Relaxed structures from a DFT study of Co on Ta's site at the coherent twin boundary on (112) in Ta (Im-3m)

They can include metastable forms and reference structures, such as a clean host or a free molecule. Learned potentials proposed many of the starting structures, and made any amorphous part.

A guest at one site (CoTa155, net moment 0.4 μB), relaxed in r2SCAN with the slip held:
156
Lattice="0 -9.348 0 8.5867 4.674 0 0 0 35.1495" pbc="T T T"
Ta 0.469 -6.987 0.647
Ta 0.469 -2.361 0.647
Ta 3.332 -7.064 0.697
Ta 3.332 -2.284 0.697
Ta 6.204 -2.341 0.67
Ta 6.204 2.341 0.67
Ta 2.406 -4.674 2.003
Ta 5.279 -4.674 1.999
Ta 8.205 -4.674 2.01
Co 2.404 0 2.002
Ta 5.2 0 2
Ta 8.122 0 2.01
Ta 1.478 -7.064 3.31
Ta 1.478 -2.284 3.31
Ta 7.195 -2.334 3.341
Ta 7.195 2.334 3.341
Ta 4.342 -2.36 3.36
Ta 4.342 2.36 3.36
Ta 3.346 0 4.621
Ta 0.508 -4.674 4.674
Ta 3.358 -4.674 4.683
Ta 6.245 -4.674 4.695
Ta 0.498 0 4.718
Ta 6.22 0 4.677
Ta 2.403 -7.017 6.024
Ta 2.403 -2.331 6.024
Ta 5.263 -2.331 6.037
Ta 8.127 -2.339 6.031
Ta 5.263 2.331 6.037
Ta 8.127 2.339 6.031
Ta 1.445 -4.674 7.342
Ta 4.304 -4.674 7.341
Ta 1.457 0 7.339
Ta 4.304 0 7.332
Ta 7.173 0 7.341
Ta 7.171 -4.674 7.362
Ta 0.586 -7.011 8.745
Ta 3.447 -7.014 8.747
Ta 0.586 -2.337 8.745
Ta 3.447 -2.334 8.747
Ta 6.308 -2.335 8.753
Ta 6.308 2.335 8.753
Ta 2.018 -4.674 10.1
Ta 4.88 -4.674 10.097
Ta 7.739 -4.674 10.106
Ta 2.013 0 10.095
Ta 4.88 0 10.102
Ta 7.742 0 10.097
Ta 0.01 -7.009 11.505
Ta 2.872 -7.013 11.503
Ta 0.01 -2.339 11.505
Ta 2.872 -2.335 11.503
Ta 5.734 -2.337 11.507
Ta 5.734 2.337 11.507
Ta 0.962 -4.674 12.814
Ta 3.823 -4.674 12.813
Ta 6.686 -4.674 12.817
Ta 0.962 0 12.813
Ta 3.824 0 12.815
Ta 6.687 0 12.814
Ta 1.927 -7.011 14.17
Ta 1.927 -2.337 14.17
Ta 4.789 -2.337 14.171
Ta 7.651 -2.337 14.171
Ta 4.789 2.337 14.171
Ta 7.651 2.337 14.171
Ta 0.023 -4.674 15.523
Ta 2.885 -4.674 15.523
Ta 5.748 -4.674 15.523
Ta 0.023 0 15.523
Ta 2.885 0 15.523
Ta 5.748 0 15.524
Ta 0.978 -7.011 16.875
Ta 3.84 -7.011 16.875
Ta 0.978 -2.337 16.875
Ta 3.84 -2.337 16.875
Ta 6.702 -2.337 16.875
Ta 6.702 2.337 16.875
Ta 1.927 -4.674 18.227
Ta 4.788 -4.674 18.227
Ta 7.651 -4.674 18.227
Ta 1.926 0 18.227
Ta 4.789 0 18.227
Ta 7.651 0 18.227
Ta 0.013 -7.011 19.58
Ta 2.875 -7.011 19.58
Ta 0.013 -2.337 19.58
Ta 2.875 -2.337 19.58
Ta 5.738 -2.337 19.58
Ta 5.738 2.337 19.58
Ta 0.968 -4.674 20.931
Ta 3.83 -4.674 20.931
Ta 6.693 -4.674 20.931
Ta 0.968 0 20.931
Ta 3.83 0 20.932
Ta 6.693 0 20.931
Ta 1.927 -7.011 22.284
Ta 1.927 -2.337 22.284
Ta 4.789 -2.337 22.283
Ta 7.651 -2.337 22.283
Ta 4.789 2.337 22.283
Ta 7.651 2.337 22.283
Ta 0.03 -4.674 23.64
Ta 2.892 -4.674 23.641
Ta 5.754 -4.674 23.639
Ta 0.03 0 23.64
Ta 2.892 0 23.641
Ta 5.754 0 23.639
Ta 3.844 -7.011 24.95
Ta 3.844 -2.337 24.95
Ta 6.705 -2.337 24.948
Ta 6.705 2.337 24.948
Ta 0.981 -7.011 24.95
Ta 0.981 -2.337 24.95
Ta 1.834 -4.674 26.356
Ta 4.696 -4.674 26.355
Ta 7.558 -4.674 26.355
Ta 1.836 0 26.356
Ta 4.697 0 26.353
Ta 7.559 0 26.354
Ta 0.404 -7.013 27.705
Ta 3.265 -7.01 27.707
Ta 0.404 -2.335 27.705
Ta 3.265 -2.338 27.707
Ta 6.128 -2.338 27.702
Ta 6.128 2.338 27.702
Ta 2.412 -4.674 29.114
Ta 5.273 -4.674 29.11
Ta 8.138 -4.674 29.113
Ta 2.409 0 29.113
Ta 5.272 0 29.104
Ta 8.135 0 29.112
Ta 1.459 -7.014 30.423
Ta 1.459 -2.334 30.423
Ta 4.322 -2.337 30.421
Ta 7.186 -2.338 30.414
Ta 4.322 2.337 30.421
Ta 7.186 2.338 30.414
Ta 0.495 -4.674 31.778
Ta 3.356 -4.674 31.78
Ta 6.216 -4.674 31.779
Ta 0.497 0 31.794
Ta 3.346 0 31.777
Ta 6.215 0 31.755
Ta 2.392 -7.014 33.139
Ta 2.392 -2.334 33.139
Ta 5.253 -2.333 33.132
Ta 8.116 -2.345 33.12
Ta 5.253 2.333 33.132
Ta 8.116 2.345 33.12
Ta 4.309 0 34.44
Ta 1.444 -4.674 34.476
Ta 4.294 -4.674 34.483
Ta 7.176 -4.674 34.479
Ta 1.464 0 34.539
Ta 7.142 0 34.461

A guest at one site (CoTa155, net moment 0.6 μB), relaxed in r2SCAN with the slip held:
156
Lattice="0 -9.348 0 8.5867 4.674 0 0 0 35.1495" pbc="T T T"
Ta 0.508 -7.011 0.671
Ta 3.369 -7.011 0.666
Ta 0.508 -2.337 0.675
Ta 3.369 -2.337 0.672
Ta 6.232 -2.337 0.67
Ta 6.233 2.337 0.672
Ta 2.416 -4.675 2.027
Ta 5.28 -4.672 2.018
Ta 8.141 -4.671 2.024
Ta 2.416 0.001 2.027
Ta 5.28 -0.002 2.018
Ta 8.141 -0.003 2.024
Ta 1.443 -7.011 3.375
Ta 1.454 -2.337 3.382
Ta 4.311 -2.337 3.378
Ta 7.176 -2.337 3.387
Ta 4.314 2.337 3.357
Ta 7.18 2.337 3.373
Ta 0.486 -4.675 4.735
Ta 3.346 -4.675 4.736
Ta 6.205 -4.669 4.718
Ta 0.486 0.001 4.735
Ta 3.346 0.001 4.736
Ta 6.205 -0.005 4.718
Ta 2.396 -7.011 6.055
Ta 2.37 -2.337 6.092
Ta 5.236 -2.337 6.086
Ta 8.114 -2.337 6.117
Ta 5.224 2.337 6.064
Ta 8.112 2.337 6.085
Ta 1.374 -4.734 7.406
Ta 4.251 -4.695 7.397
Ta 7.113 -4.714 7.359
Ta 4.251 0.021 7.397
Ta 7.113 0.04 7.359
Ta 1.374 0.06 7.406
Co 0.491 -7.011 8.643
Ta 3.288 -7.011 8.78
Ta 0.557 -2.337 8.781
Ta 3.453 -2.337 8.78
Ta 6.384 -2.337 8.751
Ta 6.244 2.337 8.78
Ta 2.021 -4.689 10.121
Ta 4.885 -4.675 10.114
Ta 7.748 -4.657 10.068
Ta 2.021 0.015 10.121
Ta 4.885 0.001 10.114
Ta 7.748 -0.017 10.068
Ta 0.086 -7.011 11.379
Ta 0.018 -2.337 11.504
Ta 2.887 -2.337 11.509
Ta 5.773 -2.337 11.48
Ta 5.751 2.337 11.537
Ta 2.925 -7.011 11.558
Ta 0.967 -4.69 12.791
Ta 3.838 -4.658 12.822
Ta 6.71 -4.657 12.803
Ta 0.967 0.016 12.791
Ta 3.838 -0.016 12.822
Ta 6.71 -0.017 12.803
Ta 7.675 -2.337 14.141
Ta 1.929 -7.011 14.17
Ta 1.937 -2.337 14.154
Ta 4.807 -2.337 14.167
Ta 4.793 2.337 14.185
Ta 7.66 2.337 14.156
Ta 0.028 -4.678 15.503
Ta 2.891 -4.671 15.518
Ta 5.756 -4.669 15.516
Ta 0.028 0.004 15.503
Ta 2.891 -0.003 15.518
Ta 5.756 -0.005 15.516
Ta 0.972 -7.011 16.859
Ta 3.838 -7.011 16.874
Ta 0.974 -2.337 16.855
Ta 3.834 -2.337 16.87
Ta 6.695 -2.337 16.867
Ta 6.699 2.337 16.856
Ta 1.919 -4.674 18.214
Ta 4.783 -4.672 18.221
Ta 7.643 -4.673 18.215
Ta 1.919 0 18.214
Ta 4.783 -0.002 18.221
Ta 7.643 0 18.215
Ta 0.004 -7.011 19.565
Ta 2.867 -7.011 19.569
Ta 0.003 -2.337 19.563
Ta 2.864 -2.337 19.571
Ta 5.728 -2.337 19.571
Ta 5.729 2.337 19.567
Ta 0.954 -4.673 20.916
Ta 3.816 -4.674 20.922
Ta 6.679 -4.674 20.919
Ta 0.954 -0.001 20.916
Ta 3.816 0 20.922
Ta 6.679 0 20.919
Ta 1.914 -7.011 22.269
Ta 1.913 -2.337 22.272
Ta 4.776 -2.337 22.274
Ta 7.639 -2.337 22.271
Ta 4.776 2.337 22.273
Ta 7.637 2.337 22.27
Ta 0.018 -4.674 23.627
Ta 2.88 -4.674 23.628
Ta 5.742 -4.674 23.629
Ta 0.018 0 23.627
Ta 2.88 0 23.628
Ta 5.742 0 23.629
Ta 0.97 -7.011 24.935
Ta 3.833 -7.011 24.937
Ta 0.971 -2.337 24.935
Ta 3.833 -2.337 24.936
Ta 6.695 -2.337 24.935
Ta 6.695 2.337 24.936
Ta 1.833 -4.674 26.343
Ta 4.695 -4.674 26.344
Ta 7.557 -4.674 26.343
Ta 1.833 0 26.343
Ta 4.695 0 26.344
Ta 7.557 0 26.343
Ta 0.417 -7.011 27.694
Ta 3.28 -7.011 27.694
Ta 0.418 -2.337 27.694
Ta 3.28 -2.337 27.694
Ta 6.142 -2.337 27.693
Ta 6.142 2.337 27.694
Ta 2.431 -4.673 29.096
Ta 5.293 -4.674 29.097
Ta 8.156 -4.674 29.097
Ta 2.431 -0.001 29.096
Ta 5.293 0 29.097
Ta 8.156 0 29.097
Ta 1.48 -7.011 30.409
Ta 1.48 -2.337 30.408
Ta 4.344 -2.337 30.407
Ta 7.206 -2.337 30.406
Ta 4.343 2.337 30.407
Ta 7.205 2.337 30.407
Ta 0.516 -4.674 31.764
Ta 3.378 -4.674 31.763
Ta 6.241 -4.674 31.763
Ta 0.516 0 31.764
Ta 3.378 0 31.763
Ta 6.241 0 31.763
Ta 2.421 -7.011 33.117
Ta 2.419 -2.337 33.118
Ta 5.282 -2.337 33.117
Ta 8.145 -2.337 33.116
Ta 5.283 2.337 33.116
Ta 8.145 2.337 33.117
Ta 1.46 -4.674 34.47
Ta 4.323 -4.672 34.465
Ta 7.184 -4.674 34.467
Ta 1.46 0 34.47
Ta 4.323 -0.002 34.465
Ta 7.184 0 34.467

A guest at one site (CoTa155, net moment 0.9 μB), relaxed in r2SCAN with the slip held:
156
Lattice="0 -9.348 0 8.5867 4.674 0 0 0 35.1495" pbc="T T T"
Ta 0.493 -7.013 0.669
Ta 3.356 -7.011 0.674
Ta 0.493 -2.335 0.669
Ta 3.356 -2.337 0.674
Ta 6.219 -2.338 0.668
Ta 6.219 2.338 0.668
Ta 2.408 -4.674 2.026
Ta 5.264 -4.674 2.029
Ta 8.128 -4.674 2.033
Ta 2.391 0 2.021
Ta 5.264 0 2.004
Ta 8.136 0 2.028
Ta 1.449 -7.012 3.376
Ta 1.449 -2.336 3.376
Ta 4.312 -2.336 3.383
Ta 7.175 -2.346 3.371
Ta 4.312 2.336 3.383
Ta 7.175 2.346 3.371
Ta 0.503 -4.674 4.72
Ta 3.357 -4.674 4.734
Ta 6.234 -4.674 4.734
Ta 3.357 0 4.678
Ta 6.194 0 4.709
Ta 0.521 0 4.761
Ta 8.103 -2.313 6.045
Ta 8.103 2.313 6.045
Ta 2.375 -7.061 6.087
Ta 2.375 -2.287 6.087
Ta 5.25 -2.339 6.079
Ta 5.25 2.339 6.079
Co 1.452 0 7.325
Ta 1.453 -4.674 7.363
Ta 4.32 -4.674 7.368
Ta 7.28 -4.674 7.387
Ta 4.227 0 7.363
Ta 7.162 0 7.362
Ta 0.603 -7.05 8.706
Ta 0.603 -2.298 8.706
Ta 3.462 -7.004 8.785
Ta 3.462 -2.344 8.785
Ta 6.327 -2.334 8.765
Ta 6.327 2.334 8.765
Ta 1.987 0 10.024
Ta 2.01 -4.674 10.098
Ta 4.869 -4.674 10.13
Ta 7.688 -4.674 10.146
Ta 4.886 0 10.088
Ta 7.762 0 10.088
Ta 0.002 -7.014 11.479
Ta 2.856 -7.035 11.499
Ta 0.002 -2.334 11.479
Ta 2.856 -2.313 11.499
Ta 5.723 -2.335 11.507
Ta 5.723 2.335 11.507
Ta 0.95 -4.674 12.8
Ta 3.81 -4.674 12.819
Ta 6.674 -4.674 12.827
Ta 0.964 0 12.785
Ta 3.827 0 12.8
Ta 6.686 0 12.817
Ta 1.925 -7.014 14.158
Ta 1.925 -2.334 14.158
Ta 4.786 -2.333 14.171
Ta 7.652 -2.336 14.163
Ta 4.786 2.333 14.171
Ta 7.652 2.336 14.163
Ta 0.02 -4.674 15.513
Ta 2.885 -4.674 15.516
Ta 5.749 -4.674 15.52
Ta 0.025 0 15.509
Ta 2.885 0 15.514
Ta 5.745 0 15.526
Ta 0.979 -7.012 16.863
Ta 3.84 -7.012 16.87
Ta 0.979 -2.336 16.863
Ta 3.84 -2.336 16.87
Ta 6.704 -2.337 16.871
Ta 6.704 2.337 16.871
Ta 1.931 -4.674 18.214
Ta 4.793 -4.674 18.221
Ta 7.654 -4.674 18.222
Ta 1.929 0 18.217
Ta 4.792 0 18.224
Ta 7.655 0 18.221
Ta 0.017 -7.011 19.571
Ta 2.879 -7.011 19.571
Ta 0.017 -2.337 19.571
Ta 2.879 -2.337 19.571
Ta 5.742 -2.337 19.574
Ta 5.742 2.337 19.574
Ta 0.973 -4.674 20.921
Ta 3.834 -4.674 20.923
Ta 6.696 -4.674 20.924
Ta 0.972 0 20.922
Ta 3.835 0 20.925
Ta 6.698 0 20.924
Ta 1.931 -7.011 22.273
Ta 1.931 -2.337 22.273
Ta 4.794 -2.337 22.276
Ta 7.656 -2.337 22.276
Ta 4.794 2.337 22.276
Ta 7.656 2.337 22.276
Ta 0.034 -4.674 23.631
Ta 2.896 -4.674 23.63
Ta 5.758 -4.674 23.632
Ta 0.035 0 23.631
Ta 2.896 0 23.63
Ta 5.759 0 23.632
Ta 0.985 -7.011 24.94
Ta 3.848 -7.011 24.94
Ta 0.985 -2.337 24.94
Ta 3.848 -2.337 24.94
Ta 6.709 -2.337 24.941
Ta 6.709 2.337 24.941
Ta 1.839 -4.674 26.345
Ta 4.701 -4.674 26.345
Ta 7.564 -4.674 26.346
Ta 1.839 0 26.344
Ta 4.701 0 26.346
Ta 7.563 0 26.345
Ta 0.406 -7.011 27.697
Ta 3.268 -7.011 27.694
Ta 0.406 -2.337 27.697
Ta 3.268 -2.337 27.694
Ta 6.13 -2.337 27.696
Ta 6.13 2.337 27.696
Ta 2.41 -4.674 29.1
Ta 5.274 -4.674 29.101
Ta 8.135 -4.674 29.1
Ta 2.411 0 29.1
Ta 5.274 0 29.1
Ta 8.135 0 29.1
Ta 1.459 -7.01 30.411
Ta 1.459 -2.338 30.411
Ta 4.322 -2.337 30.409
Ta 7.184 -2.337 30.41
Ta 4.322 2.337 30.409
Ta 7.184 2.337 30.41
Ta 0.494 -4.674 31.768
Ta 3.356 -4.674 31.766
Ta 6.218 -4.674 31.766
Ta 0.495 0 31.763
Ta 3.357 0 31.766
Ta 6.219 0 31.766
Ta 2.395 -7.011 33.118
Ta 2.395 -2.337 33.118
Ta 5.257 -2.338 33.115
Ta 8.119 -2.338 33.118
Ta 5.257 2.338 33.115
Ta 8.119 2.338 33.118
Ta 1.445 -4.674 34.472
Ta 4.304 -4.674 34.47
Ta 7.167 -4.674 34.471
Ta 1.441 0 34.469
Ta 4.305 0 34.465
Ta 7.168 0 34.475

A guest at one site (CoTa155, net moment 0.5 μB), relaxed in r2SCAN with the slip held:
156
Lattice="0 -9.348 0 8.5867 4.674 0 0 0 35.1495" pbc="T T T"
Ta 0.501 -7.011 0.692
Ta 3.348 -7.011 0.674
Ta 0.498 -2.337 0.676
Ta 3.359 -2.337 0.677
Ta 6.219 -2.337 0.679
Ta 6.217 2.337 0.653
Ta 2.405 -4.677 2.036
Ta 5.265 -4.677 2.031
Ta 8.129 -4.665 2.018
Ta 2.405 0.003 2.036
Ta 5.265 0.003 2.031
Ta 8.129 -0.009 2.018
Ta 4.317 2.337 3.336
Ta 1.478 -7.011 3.44
Ta 1.451 -2.337 3.375
Ta 4.303 -2.337 3.381
Ta 7.184 -2.337 3.379
Ta 7.153 2.337 3.356
Ta 0.47 -4.65 4.693
Ta 3.334 -4.721 4.74
Ta 6.207 -4.672 4.716
Ta 0.47 -0.024 4.693
Ta 3.334 0.047 4.74
Ta 6.207 -0.002 4.716
Co 2.396 -7.011 6.047
Ta 2.39 -2.337 6.058
Ta 5.262 -2.337 6.053
Ta 8.184 -2.337 6.055
Ta 5.191 2.337 6.054
Ta 8.104 2.337 6.064
Ta 1.461 -4.719 7.316
Ta 1.461 0.045 7.316
Ta 4.314 -4.665 7.371
Ta 7.173 -4.677 7.357
Ta 4.314 -0.009 7.371
Ta 7.173 0.003 7.357
Ta 3.412 -7.011 8.694
Ta 0.587 -2.337 8.742
Ta 3.445 -2.337 8.748
Ta 6.286 2.337 8.745
Ta 0.578 -7.011 8.779
Ta 6.331 -2.337 8.755
Ta 2.013 -4.681 10.084
Ta 4.874 -4.676 10.093
Ta 7.739 -4.681 10.102
Ta 2.013 0.007 10.084
Ta 4.874 0.002 10.093
Ta 7.739 0.007 10.102
Ta 0.012 -7.011 11.509
Ta 2.874 -7.011 11.484
Ta 0.01 -2.337 11.498
Ta 2.871 -2.337 11.497
Ta 5.732 -2.337 11.505
Ta 5.737 2.337 11.504
Ta 0.964 -4.673 12.809
Ta 3.824 -4.675 12.808
Ta 6.686 -4.673 12.815
Ta 0.964 -0.001 12.809
Ta 3.824 0.001 12.808
Ta 6.686 -0.001 12.815
Ta 1.931 -7.011 14.16
Ta 1.929 -2.337 14.165
Ta 4.789 -2.337 14.167
Ta 7.653 -2.337 14.17
Ta 4.789 2.337 14.165
Ta 7.651 2.337 14.166
Ta 0.023 -4.673 15.519
Ta 2.885 -4.674 15.517
Ta 5.746 -4.675 15.519
Ta 0.023 -0.001 15.519
Ta 2.885 0 15.517
Ta 5.746 0.001 15.519
Ta 0.977 -7.011 16.868
Ta 3.838 -7.011 16.868
Ta 0.978 -2.337 16.868
Ta 3.839 -2.337 16.868
Ta 6.702 -2.337 16.87
Ta 6.702 2.337 16.871
Ta 1.925 -4.674 18.221
Ta 4.788 -4.674 18.221
Ta 7.651 -4.674 18.222
Ta 1.925 0 18.221
Ta 4.788 0 18.221
Ta 7.651 0 18.222
Ta 0.012 -7.011 19.573
Ta 2.874 -7.011 19.574
Ta 0.013 -2.337 19.574
Ta 2.875 -2.337 19.573
Ta 5.736 -2.337 19.574
Ta 5.737 2.337 19.575
Ta 0.968 -4.674 20.925
Ta 3.83 -4.674 20.925
Ta 6.692 -4.674 20.925
Ta 0.968 0 20.925
Ta 3.83 0 20.925
Ta 6.692 0 20.925
Ta 1.927 -7.011 22.277
Ta 1.927 -2.337 22.276
Ta 4.788 -2.337 22.277
Ta 7.651 -2.337 22.277
Ta 4.789 2.337 22.277
Ta 7.651 2.337 22.276
Ta 0.03 -4.674 23.633
Ta 2.892 -4.674 23.633
Ta 5.754 -4.674 23.633
Ta 0.03 0 23.633
Ta 2.892 0 23.633
Ta 5.754 0 23.633
Ta 0.982 -7.011 24.942
Ta 3.844 -7.011 24.942
Ta 0.982 -2.337 24.942
Ta 3.844 -2.337 24.942
Ta 6.706 -2.337 24.942
Ta 6.707 2.337 24.942
Ta 1.838 -4.674 26.348
Ta 4.7 -4.674 26.347
Ta 7.562 -4.674 26.347
Ta 1.838 0 26.348
Ta 4.7 0 26.347
Ta 7.562 0 26.347
Ta 0.409 -7.011 27.696
Ta 3.271 -7.011 27.7
Ta 0.408 -2.337 27.699
Ta 3.27 -2.337 27.698
Ta 6.132 -2.337 27.697
Ta 6.134 2.337 27.697
Ta 2.416 -4.673 29.104
Ta 5.278 -4.675 29.102
Ta 8.141 -4.674 29.103
Ta 2.416 -0.001 29.104
Ta 5.278 0.001 29.102
Ta 8.141 0 29.103
Ta 1.465 -7.011 30.411
Ta 1.467 -2.337 30.415
Ta 4.328 -2.337 30.412
Ta 7.19 -2.337 30.411
Ta 4.328 2.337 30.412
Ta 7.191 2.337 30.411
Ta 0.499 -4.675 31.768
Ta 3.362 -4.673 31.77
Ta 6.224 -4.672 31.765
Ta 0.499 0.001 31.768
Ta 3.362 -0.001 31.77
Ta 6.224 -0.002 31.765
Ta 2.401 -7.011 33.122
Ta 2.405 -2.337 33.124
Ta 5.264 -2.337 33.12
Ta 8.127 -2.337 33.121
Ta 5.264 2.337 33.112
Ta 8.128 2.337 33.122
Ta 1.446 -4.677 34.475
Ta 4.309 -4.674 34.473
Ta 7.173 -4.673 34.466
Ta 1.446 0.003 34.475
Ta 4.309 0 34.473
Ta 7.173 -0.001 34.466

A guest at one site (CoTa155, net moment 0.4 μB), relaxed in r2SCAN with the slip held:
156
Lattice="0 -9.348 0 8.5867 4.674 0 0 0 35.1495" pbc="T T T"
Ta 3.369 -2.337 0.649
Co 0.495 -7.011 0.655
Ta 3.291 -7.011 0.651
Ta 0.495 -2.337 0.655
Ta 6.287 -2.337 0.658
Ta 6.209 2.337 0.661
Ta 5.286 -4.678 1.989
Ta 2.434 -4.647 2.008
Ta 8.158 -4.621 1.965
Ta 8.158 -0.053 1.965
Ta 2.434 -0.026 2.008
Ta 5.286 0.004 1.989
Ta 1.435 -7.011 3.27
Ta 1.453 -2.337 3.334
Ta 4.34 -2.337 3.345
Ta 4.311 2.337 3.331
Ta 7.19 2.337 3.326
Ta 7.176 -2.337 3.366
Ta 0.503 -4.677 4.67
Ta 3.364 -4.681 4.686
Ta 6.229 -4.671 4.678
Ta 0.503 0.003 4.67
Ta 3.364 0.007 4.686
Ta 6.229 -0.003 4.678
Ta 2.394 -7.011 6.021
Ta 2.393 -2.337 6.035
Ta 8.13 -2.337 6.034
Ta 5.259 2.337 6.035
Ta 8.119 2.337 6.033
Ta 5.261 -2.337 6.055
Ta 1.443 -4.675 7.343
Ta 7.168 -4.673 7.344
Ta 1.443 0.001 7.343
Ta 7.168 -0.001 7.344
Ta 4.303 -4.675 7.352
Ta 4.303 0.001 7.352
Ta 0.588 -7.011 8.749
Ta 0.584 -2.337 8.748
Ta 3.446 -2.337 8.749
Ta 3.448 -7.011 8.75
Ta 6.311 -2.337 8.759
Ta 6.311 2.337 8.752
Ta 2.016 -4.675 10.102
Ta 4.878 -4.676 10.104
Ta 7.74 -4.674 10.101
Ta 2.016 0.001 10.102
Ta 4.878 0.002 10.104
Ta 7.74 0 10.101
Ta 0.01 -7.011 11.506
Ta 2.872 -7.011 11.507
Ta 0.01 -2.337 11.505
Ta 2.871 -2.337 11.507
Ta 5.735 -2.337 11.509
Ta 5.734 2.337 11.507
Ta 0.961 -4.674 12.816
Ta 3.822 -4.674 12.817
Ta 6.685 -4.674 12.817
Ta 0.961 0 12.816
Ta 3.822 0 12.817
Ta 6.685 0 12.817
Ta 1.926 -7.011 14.173
Ta 1.926 -2.337 14.173
Ta 4.788 -2.337 14.174
Ta 7.651 -2.337 14.173
Ta 4.788 2.337 14.174
Ta 7.651 2.337 14.173
Ta 0.022 -4.674 15.525
Ta 2.884 -4.674 15.526
Ta 5.746 -4.674 15.526
Ta 0.022 0 15.525
Ta 2.884 0 15.526
Ta 5.746 0 15.526
Ta 0.977 -7.011 16.877
Ta 3.839 -7.011 16.877
Ta 0.977 -2.337 16.877
Ta 3.839 -2.337 16.877
Ta 6.701 -2.337 16.877
Ta 6.701 2.337 16.876
Ta 1.926 -4.674 18.229
Ta 4.789 -4.674 18.229
Ta 7.651 -4.674 18.229
Ta 1.926 0 18.229
Ta 4.789 0 18.229
Ta 7.651 0 18.229
Ta 0.014 -7.011 19.582
Ta 2.876 -7.011 19.582
Ta 0.014 -2.337 19.582
Ta 2.876 -2.337 19.582
Ta 5.738 -2.337 19.582
Ta 5.738 2.337 19.582
Ta 0.968 -4.674 20.933
Ta 3.831 -4.674 20.933
Ta 6.693 -4.674 20.933
Ta 0.968 0 20.933
Ta 3.831 0 20.933
Ta 6.693 0 20.933
Ta 1.926 -7.011 22.286
Ta 1.927 -2.337 22.286
Ta 4.789 -2.337 22.285
Ta 7.651 -2.337 22.286
Ta 4.79 2.337 22.285
Ta 7.652 2.337 22.286
Ta 0.03 -4.674 23.642
Ta 2.892 -4.674 23.642
Ta 5.755 -4.674 23.642
Ta 0.03 0 23.642
Ta 2.892 0 23.642
Ta 5.755 0 23.642
Ta 3.843 -7.011 24.95
Ta 0.981 -7.011 24.953
Ta 0.981 -2.337 24.954
Ta 3.843 -2.337 24.952
Ta 6.705 -2.337 24.952
Ta 6.706 2.337 24.952
Ta 1.837 -4.674 26.358
Ta 4.699 -4.672 26.354
Ta 7.561 -4.673 26.357
Ta 1.837 0 26.358
Ta 4.699 -0.002 26.354
Ta 7.561 -0.001 26.357
Ta 0.403 -7.011 27.709
Ta 3.266 -7.011 27.7
Ta 0.407 -2.337 27.711
Ta 3.267 -2.337 27.707
Ta 6.129 -2.337 27.709
Ta 6.131 2.337 27.71
Ta 2.409 -4.675 29.115
Ta 5.274 -4.673 29.107
Ta 8.134 -4.673 29.115
Ta 2.409 0.001 29.115
Ta 5.274 -0.001 29.107
Ta 8.134 -0.001 29.115
Ta 1.448 -7.011 30.425
Ta 1.458 -2.337 30.425
Ta 4.318 -2.337 30.424
Ta 7.184 -2.337 30.438
Ta 4.317 2.337 30.404
Ta 7.185 2.337 30.424
Ta 0.487 -4.677 31.789
Ta 3.349 -4.677 31.781
Ta 6.213 -4.667 31.772
Ta 0.487 0.003 31.789
Ta 3.349 0.003 31.781
Ta 6.213 -0.007 31.772
Ta 2.401 -7.011 33.092
Ta 2.387 -2.337 33.133
Ta 5.267 -2.337 33.127
Ta 5.238 2.337 33.114
Ta 8.124 2.337 33.125
Ta 8.143 -2.337 33.189
Ta 1.419 -4.727 34.494
Ta 4.291 -4.67 34.469
Ta 7.144 -4.7 34.451
Ta 4.291 -0.004 34.469
Ta 7.144 0.026 34.451
Ta 1.419 0.053 34.494
